Computed values

| formula | space group | case | functional | remark | result | experimental value |
|---|---|---|---|---|---|---|
| MnCoNiMg | F-43m | - | LDA+SOC | - | net magnetization 1.02 μ_B/atom | - |
| Hf2IrAl3 | R-3m | - | PBEsol | - | N(E) within ~0.2 eV of E_F 0.617 states/eV per atom; shear modulus (VRH average) 99.49 GPa; VRH-averaged elastic modulus E 247.7 GPa; elastic constant C11 279.7 GPa; elastic constant C12 92.48 GPa; elastic constant C13 100.5 GPa | - |
| In2B2PSb3 | R3m | - | r²SCAN | without LO-TO splitting | maximum zone-center phonon frequency (no LO-TO splitting) 652 1/cm | - |
| LuSc2AlO6 | R3 | - | PBEsol | - | directionally averaged hole effective mass (harmonic mean) 1.947 m_0; shear modulus (VRH average) 85.22 GPa; VRH-averaged elastic modulus E 222.3 GPa; elastic constant C11 331.0 GPa; elastic constant C12 159.9 GPa; elastic constant C13 119.5 GPa | - |
| Mg2Pb3 | R-3m | sheared by +1.2% between the [0001] and [11-20] axes | PET-OMAD-S (machine-learned potential) | without LO-TO splitting | maximum zone-center phonon frequency (no LO-TO splitting) 192 1/cm | - |
| Ba2LuO3F | P4/nmm | - | SevenNet-l3i5+D3(BJ) (machine-learned potential) | - | lowest optical-branch frequency at the BZ center (negative for an imaginary mode) 36.54 1/cm | - |
| Si7C | P-4m2 | -0.8% biaxial strain in the (110) plane | mBEEF | - | calculated bandgap energy 0.00 eV | - |
| NaLi2N9 | C2/m | - | r²SCAN | - | cell volume per atom 11.8 Å3/atom | - |
| ordered HgSe0.4Te0.6 | R3m | - | r2SCAN+rVV10 | doubtful: it includes the strain energy of another functional's geometry | formation energy per atom -0.16 eV/atom | - |
| TiS2 | P63mc | - | HSE06+D3(BJ) | - | calculated bandgap energy 0.54 eV | TiS2 (CdI2 type, P-3m1): band gap = 0.3 eV (single crystal) |
| RbCdInCl6 | P312 | - | r2SCAN+D3(BJ)-ATM | - | cell volume per atom 30.9 Å3/atom | - |
| W3Mn | Fm-3m | - | SevenNet-l3i5 (machine-learned potential) | without LO-TO splitting | maximum zone-center phonon frequency (no LO-TO splitting) 161 1/cm | - |